First-principles data

With PET-MAD-S 1.6 (machine-learned potential), we obtain for In2NP (P-4m2) an E_f of -0.1 eV atom⁻¹. With r2SCAN+rVV10, we obtain for ScBiFe2O6 (R3) (remark: not the ground state) an E_f of -2.1 eV atom⁻¹. With PBEsol, we obtain for yttrium nitride (P-6m2) an E_f of -1.4 eV atom⁻¹. Measurements on YN (fcc, Fm-3m) find a formation enthalpy of -71.5 kcal/mol (298 K). With r2SCAN, we obtain for NaSr2SiCl (P4mm) an E_f of -0.9 eV atom⁻¹. With LDA, we obtain for ZrV2IrSi4 (Pm) (remark: doubtful: it includes the strain energy of another functional's geometry) an E_f of -0.5 eV atom⁻¹. With vdW-DF-cx, we obtain for ordered Cd0.5Hg0.5Te (P3m1) an E_f of -0.2 eV atom⁻¹. With PBE, we obtain for In4PN3 (P-43m) an E_f of 0.1 eV atom⁻¹. With SevenNet-l3i5 (machine-learned potential), we obtain for Sc2CaSnO6 (R3) an E_f of -2.9 eV atom⁻¹.